DFT results

## hexagonal InCuSm (P-62m)
DFT (r2SCAN) results
bulk modulus B: 79 GPa

## tetragonal Cu3Ni4 (I4/mmm)
DFT (r2SCAN) results
bulk modulus B: 192 GPa

## tetragonal Al4InZn3Sr2 (P-4m2)
DFT (r2SCAN) results
bulk modulus B: 58 GPa

## rhombohedral Nb4Ca3O12F2 (R-3m)
DFT (r2SCAN) results
bulk modulus B: 135 GPa

## Sc5O6 (C2/m)
DFT (r2SCAN) results
bulk modulus B: 166 GPa

## orthorhombic GaZnMg2 (Amm2)
DFT (r2SCAN) results
bulk modulus B: 55 GPa

## cubic Fe5CuO8 (F-43m)
r2SCAN+U results
bulk modulus B: 183 GPa

## GaNb4Te4Se4 (F-43m)
r2SCAN+rVV10 results
bulk modulus B: 61 GPa

## orthorhombic WCrO4 (Cmmm)
r2SCAN+U results
bulk modulus B: 245 GPa

## tetragonal RaIF (P4/nmm)
r2SCAN+rVV10 results
bulk modulus B: 35 GPa

## monoclinic SnAg2F6 (P21/c)
DFT (r2SCAN) results
bulk modulus B: 19 GPa

## tetragonal In2TiZr9 (P4/mmm)
DFT (r2SCAN) results
bulk modulus B: 99 GPa

## Cs3PO4 (Pnma)
DFT (r2SCAN) results
bulk modulus B: 32 GPa

## monoclinic Co2Sc2Si (C2/c)
DFT (r2SCAN) results
bulk modulus B: 124 GPa

## monoclinic Cu3(CO3)2(OH)2 (P21/c)
DFT (r2SCAN) results
bulk modulus B: 50 GPa

## trigonal NiMgSrF6 (P-31c)
r2SCAN+U results
bulk modulus B: 76 GPa

## triclinic CaV2P4O14 (P-1)
r2SCAN+U results
bulk modulus B: 81 GPa

## orthorhombic K2SiP2 (Ibam)
r2SCAN+rVV10 results
bulk modulus B: 29 GPa

## Sr5P8 (C2/m)
r2SCAN+rVV10 results
bulk modulus B: 51 GPa

## BaVSbO6 (P-31c)
DFT (r2SCAN) results
bulk modulus B: 98 GPa

## triclinic C12H24Cl2CuMn2N4O8 (P-1)
r2SCAN+rVV10 results
bulk modulus B: 19 GPa

## monoclinic MoCeBO6 (P21/c)
r2SCAN+U results
bulk modulus B: 90 GPa

## rhombohedral Mg2BaLi2Ge2 (R-3m)
DFT (r2SCAN) results
bulk modulus B: 40 GPa

## trigonal LaPbKBr6 (P-31c)
r2SCAN+rVV10 results
bulk modulus B: 16 GPa

## orthorhombic PtRhZr2 (Amm2)
DFT (r2SCAN) results
bulk modulus B: 172 GPa

## Cr3Pd7 (C2/m)
DFT (r2SCAN) results
bulk modulus B: 162 GPa

## tetragonal AlGa4Rh (I4/mcm)
DFT (r2SCAN) results
bulk modulus B: 102 GPa

## Nb5Mo (Cmmm)
DFT (r2SCAN) results
bulk modulus B: 187 GPa

## Y3Mg2Al (P-3m1)
DFT (r2SCAN) results
bulk modulus B: 52 GPa

## MgVBO4 (Cmcm)
r2SCAN+U results
bulk modulus B: 211 GPa

## rhombohedral InAu4P10 (R3m)
DFT (r2SCAN) results
bulk modulus B: 92 GPa

## tetragonal RuFeZr2 (P4/mmm)
DFT (r2SCAN) results
bulk modulus B: 161 GPa